Computed values

## β-Si3N4(0001) with 6.0 OH and 6.0 NH per nm², reaction O-H* + RuCpEt(CO)2 → O-RuEt(CO)2* + CpH (RuCpEt(CO)2 = dicarbonyl(cyclopentadienyl)(ethyl)ruthenium), 1.50 nm² cell
r2SCAN+rVV10 results
remark: this method missed its lab check on barriers; the slab has a lower form
energy barrier with respect to the adsorbed state: 1.64 eV
energy of the transition state with respect to the separated reactants: 0.90 eV

## pristine Ru(0001), C atom (in C6H5S; bonded to H and 2 C, and to Ru of the surface; C-C 1.44 Å, C-surface Ru 2.18 Å; one of 2 alike) of reacted PhSH (split into C6H5S (on Ru) and H (on Ru)), coverage 0.99 × 10¹⁴ cm⁻²
r2SCAN on r2SCAN+rVV10 geometries results
remark: other products may be lower
Q$_{Bader}$ of C (ground state): -0.14 e
Bader atomic charge q(C) in the core-hole final state, hole charge counted: -1.23 e
ΔN$_{Bader}$ of the adsorbate (core-hole state minus ground state, overestimates charge transfer): 0.87
difference between the highest and lowest initial-state C 1s shifts of like atoms: 0.06 eV

## an O vacancy in amorphous Ga-Zn oxide (Ga:Zn = 5:1), 174-atom sample no. 8
HISS + transition-state theory with r2SCAN prefactors results
remark: a learned potential made the glass; not checked against measurements
E$_a$ from an Arrhenius fit of the defect diffusivity over 100–400 °C, charge state +2: 1.88 eV
log10 D$_0$ (cm²/s), q = +2, 100–400 °C: -1.4

## intermediate in the aqueous oxidation of the Ge-H bond of Ge(OH)3-H by peracetic acid, 3 further explicit waters, etchant at 1 mol/L, multistep oxidation; at this point: adduct
ωB97M-V/SMD//B3LYP-D4 results
Ge-H WBO (bond to leaving group): 0.85
intrinsic atomic orbital (IAO) charge on the Ge center: 1.45 e
leaving H atom charge (IAO): -0.13 e